- Tl2Sr3Mn4O12 (C2/m): DFT-r2SCAN largest {hkl} Wulff area fraction 32 %, flatness of the Wulff polyhedron 1.17, ECS sphericity 0.89, E_form (5 nm NP) -2.124 eV atom⁻¹
- Sc2Zr5GeS14 (P-1): DFT-r2SCAN largest {hkl} Wulff area fraction 80 %, flatness of the Wulff polyhedron 7.68, elongation of the equilibrium morphology 1.06, E_form (5 nm NP) -1.662 eV atom⁻¹
- Cs2InBTe5 (Pc): r2SCAN+rVV10 largest {hkl} Wulff area fraction 36 %
- MgTi2N3 (C2/m): DFT-r2SCAN (remark: 100% if the elements aren't told apart) largest {hkl} Wulff area fraction 67 %
- Hf6O11S (P21/c), face: (6 1 -1): DFT-r2SCAN largest {hkl} Wulff area fraction 56 %, flatness of the Wulff polyhedron 2.58, elongation of the equilibrium morphology 1.13, ECS sphericity 0.75
- GeB4O7 (P-1): DFT-r2SCAN largest {hkl} Wulff area fraction 67 %, elongation of the equilibrium morphology 2.85, E_form (5 nm NP) -2.267 eV atom⁻¹
- KSc4Zr6C9F2 (R-3m): r2SCAN+rVV10 largest {hkl} Wulff area fraction 73 %, ECS sphericity 0.53, E_form (5 nm NP) -1.132 eV atom⁻¹
- Li5Ta6Se12 (P-31m): DFT-r2SCAN largest {hkl} Wulff area fraction 52 %, flatness of the Wulff polyhedron 2.56, elongation of the equilibrium morphology 1, ECS sphericity 0.81
- V2O5 (I4/m): r2SCAN+D4 (remark: with most of the surface rearranged) largest {hkl} Wulff area fraction 80 %, flatness of the Wulff polyhedron 1, elongation of the equilibrium morphology 2.38, ECS sphericity 0.78, E_form (5 nm NP) -2.426 eV atom⁻¹
- Rb3Al11O18 (Cm): r2SCAN+rVV10 (remark: with most of the surface rearranged) largest {hkl} Wulff area fraction 69 %
- CsLuHf2O6 (Pmm2): DFT-r2SCAN largest {hkl} Wulff area fraction 84 %
- Cs2Mg25H52 (P1): r2SCAN+rVV10 (remark: with most of the surface rearranged) largest {hkl} Wulff area fraction 54 %